compound	space group	case	functional	surface energy γ [J/m²]
Pd4Ag3Hg	Pmmm	(211) surface	DFT-r2SCAN	1.14